{"compound": "Mg3ZnO4", "space_group": "Pm-3m", "system": "P = 10 GPa", "method": "HSE06", "calculated smallest direct gap [eV]": 5.790}
{"compound": "SrMgAg2Si2", "space_group": "P-3m1", "method": "LDA", "mean atomic volume [Å^3/atom]": 19.6}
{"compound": "TeSe2", "space_group": "R-3m", "system": "uniaxial strain ∥ [1-100]: +1%", "method": "r²SCAN+D3(BJ)", "mean atomic volume [Å^3/atom]": 28.0}
{"compound": "Ta5Pb", "space_group": "Cmmm", "method": "PBEsol", "remark": "without LO-TO splitting", "ω_max(Γ) [cm-1]": 192}
{"compound": "SrCuO2", "space_group": "Cmcm", "system": "P = 7.5 GPa", "method": "PBEsol", "electronic DOS in a window of about ±0.2 eV centered on the Fermi energy [states/eV per atom]": 0.166}
{"compound": "MgNi2Al", "space_group": "P4/mmm", "system": "uniaxial strain ∥ [110]: +2.25%", "method": "HSE12s", "calculated electronic band gap [eV]": 0.00}
{"compound": "Hf4AlC2Te", "space_group": "P-6m2", "method": "TM", "E_form [eV/atom]": -0.84}
{"compound": "NiSe2", "space_group": "P-3m1", "method": "rVV10", "lowest zone-centre optic mode frequency (negative when imaginary) [cm-1]": 114.8}
{"compound": "CsAt", "space_group": "Pm-3m", "method": "r²SCAN+D3(BJ)-ATM", "ε(0)": 6.9}
{"compound": "TaPt5", "space_group": "C2/m", "system": "-1.5% biaxial strain in the (001) plane", "method": "EAM (force field)", "mean atomic volume [Å^3/atom]": 15.5}
{"compound": "SrCa3O4", "space_group": "Pm-3m", "system": "under biaxial strain of +2% in the (001) plane", "method": "EV93", "mean clamped-ion dielectric constant": 3.651, "direction-averaged n(0)": 1.911, "birefringence Δn (ne − no)": 0.010}
{"compound": "Ca2AgSn", "space_group": "Fm-3m", "method": "SevenNet-0 (machine-learned potential)", "mean atomic volume [Å^3/atom]": 27.1}
{"compound": "CaScZn4", "space_group": "Pmmm", "system": "under biaxial strain of -1% in the (001) plane", "method": "PBEsol", "calculated electronic band gap [eV]": 0.00}
{"compound": "NiAgSn8", "space_group": "C222", "method": "PBEsol", "electronic DOS in a window of about ±0.2 eV centered on the Fermi energy [states/eV per atom]": 0.409, "arithmetic mean of the Voigt and Reuss shear moduli [GPa]": 22.58, "Young's modulus (Voigt–Reuss–Hill average) [GPa]": 60.42, "Poisson's ratio from the Hill-averaged bulk and shear moduli": 0.338, "polycrystalline longitudinal sound velocity [km/s]": 3.428, "polycrystalline shear wave velocity [km/s]": 1.695}
{"compound": "MgYPt4", "space_group": "F-43m", "system": "using the MgYNi4 cell parameters", "method": "HSEsol", "calculated electronic band gap [eV]": 0.00}
{"compound": "3C-SiC", "space_group": "F-43m", "system": "+3% biaxial strain in the (111) plane", "method": "r²SCAN", "unit cell dimension a [Å]": 4.436, "crystal density [g/cm3]": 3.052, "average distance from each atom to its closest neighbor [Å]": 1.890, "shortest Si nearest-neighbour distance [Å]": 1.890, "longest Si bond length in the first coordination shell [Å]": 1.931, "out-of-plane strain ε⊥ for the (111) orientation [%]": -0.520, "observed": "unstrained SiC (3C, F-43m): a = 4.36 Å (300 K); unstrained SiC (zincblende, F-43m): density 3.17 g/cm³ (300 K)"}